DFT results

Na14Cd3Sb4O20 (space group P-1) was studied in HSE06, where its theoretical band gap equals 3.20 eV.
Within r2SCAN, WPt3 (space group R-3m) is found to have a volume of 15.4 Å³ per atom.